Simulation summary

compound  space group  functional  remark  result
RbMgP  P4/nmm  r²SCAN+rVV10  -  E_f -0.80 eV/atom
PdBaSi3(110) surface  I4mm  DFT-PBE  -  workfunction 3.51 eV
Sr3GeO5  P6_3mc  DFT (r2SCAN)  -  crystallographic density D_x 4.61 g/cm³; energy above the convex hull of competing phases 16 meV/atom; cohesive energy per atom 5.39 eV/atom
ThIrGe3  Cmmm  r²SCAN+rVV10  -  volume 20.0 Å^3/atom
SnSe, doped with 10^20.03 cm⁻³ Na, grown at 700 °C with anion share 1  -  VASP (PBEsol)  -  log₁₀ of the hole density in cm⁻³ 20.52; acceptor ionization energy E_A 0.00147 eV; log₁₀(compensating charge density/cm⁻³) 15.78; log₁₀(solubility/cm⁻³) 20.87; dopant supersaturation -0.321 eV
Fe2SmB2  Fddd  DFT (r2SCAN)  4f moments left out  max. atomic moment 1.45 Bohr magnetons; J_s 0.00 T; magnitude of the spin polarization at the Fermi level 0.0 %; ferromagnetic stabilization energy relative to the lowest competing magnetic order -31 meV per magnetic atom
Si: the Si(001) surface with 1 C, 1 O and 2 H added, and 1 Si removed, structure 3388bb  -  DFT (r2SCAN)  -  E − E_start -0.50 eV
half-Heusler MgLiAs  -  r²SCAN+rVV10  -  E_f -0.89 eV/atom